Calculations on CrRh₁₂Zn₃ in P4/mmm, #123 with PET-OMat-S (machine-learned potential) yield a shear modulus (Hill average) of 88.47 GPa, a Young's modulus (Hill average) of 231.6 GPa, an elastic constant C11 of 274.3 GPa, an elastic constant C12 of 163.4 GPa, an elastic constant C13 of 167.8 GPa and an elastic constant C33 of 272.1 GPa.